Calculated properties

We ran r2SCAN on an Al atom occupying a Ge lattice site in Ca2GeO4 in Fddd (substitution level 1/6) and found that its length of lattice vector a is 6.300 Å, its unit-cell parameter b is 10.12 Å, its cell length c is 12.22 Å, its avg. dopant–NN distance (4 neighbors) is 1.757 Å and its atomic volume change ΔΩ/Ω0 is -0.098 %.
We ran r2SCAN on a Sb atom occupying a Ti lattice site in Ti3AlC in C2/m (substitution level 1/21) and found that its length of lattice vector a is 5.919 Å, its unit-cell parameter b is 5.917 Å, its cell length c is 4.183 Å, its avg. dopant–NN distance (2 neighbors) is 2.231 Å and its atomic volume change ΔΩ/Ω0 is 1.243 %.
When a B atom occupying a C lattice site in AlNbCN in P3m1 (substitution level 1/9) is calculated with r2SCAN, the length of lattice vector a is 3.258 Å, the cell length c is 5.483 Å, the avg. dopant–NN distance (4 neighbors) is 2.118 Å and the atomic volume change ΔΩ/Ω0 is 0.396 %.
We ran r2SCAN on SrVNiAs2 in I-4m2 and found that its length of lattice vector a is 3.973 Å and its cell length c is 12.51 Å.
We ran r2SCAN on a Zn atom occupying a Ga lattice site in Ti4GaGeN2 in P-6m2 (substitution level 1/4) and found that its length of lattice vector a is 3.009 Å, its cell length c is 13.09 Å, its avg. dopant–NN distance (12 neighbors) is 2.895 Å and its atomic volume change ΔΩ/Ω0 is 0.148 %.
When a Pd atom occupying a Fe lattice site (site 4 of 4) in Fe13Ge3 in Pm-3m (3.85% Pd-doped) is calculated with r2SCAN, the length of lattice vector a is 5.788 Å, the avg. dopant–NN distance (8 neighbors) is 2.572 Å and the atomic volume change ΔΩ/Ω0 is 0.818 %.
We ran r2SCAN on a Mo atom occupying a Hf lattice site in ordered Hf0.2Zr0.8Zn in P4/mmm (substitution level 1/4) and found that its length of lattice vector a is 3.310 Å, its cell length c is 16.46 Å, its avg. dopant–NN distance (8 neighbors) is 2.770 Å and its atomic volume change ΔΩ/Ω0 is -0.928 %.
When a Nb atom occupying a Zr lattice site (next to 6 S) in a sheet of ordered Hf0.6Zr0.4S1.6Te0.4 (substitution level 1/4) is calculated with r2SCAN, the length of lattice vector a is 3.691 Å, the unit-cell parameter b is 16.09 Å, the thickness t measured between outermost atomic centres is 4.045 Å, the avg. dopant–NN distance (6 neighbors) is 2.506 Å and the change in the in-plane area per atom is -1.869 %.